Computed values

Task: estimate the HSE06 result for B2C4Ca9Cl8 (Cmcm).
Answer: theoretical bandgap energy 2.15 eV

Q: What does HSE06 give for C6H12F6N2OSi (P21)?
A: The theoretical bandgap energy is 5.85 eV.

Q: What does HSE06 give for Br6PbSe (R-3)?
A: The theoretical bandgap energy is 1.74 eV.

Q: What does HSE06 give for Ca2O9V2 (C2/c)?
A: The theoretical bandgap energy is 4.10 eV.

Task: estimate the HSE06 result for Ni3Pt (I4/mmm).
Answer: theoretical bandgap energy 0.00 eV

Task: estimate the HSE06 result for BaHgSb2Sr (Cmc21).
Answer: theoretical bandgap energy 0.60 eV

Task: estimate the HSE06 result for AsCl3N2Sr6 (C2/m).
Answer: theoretical bandgap energy 2.51 eV

Q: What does r2SCAN+rVV10 give for Br6CsGaZr (P-31c)?
A: The theoretical bandgap energy is 2.31 eV.

Q: What does HSE06 give for Sm4Pd4Si3 (C2/c) (remark: 4f levels left out)?
A: The theoretical bandgap energy is 0.00 eV.

Q: What does HSE06 give for Ge2La6NiS14 (P3)?
A: The theoretical bandgap energy is 2.78 eV.

Q: What does HSE06 give for Ce5CmN6 (C2/m)?
A: The theoretical bandgap energy is 0.00 eV.

Task: estimate the r2SCAN result for NbVRu2Sb2 (Pm).
Answer: theoretical bandgap energy 0.40 eV

Task: estimate the HSE06 result for Rb2Te5 (C2/m).
Answer: theoretical bandgap energy 0.83 eV

Task: estimate the r2SCAN result for PdPtAu2Sn6 (P21/c).
Answer: theoretical bandgap energy 0.00 eV

Task: estimate the r2SCAN+U result for C4NaNi3O12 (R32).
Answer: theoretical bandgap energy 0.00 eV

Q: What does r2SCAN give for Ca3Mg4Sr2 (P-3m1)?
A: The theoretical bandgap energy is 0.00 eV.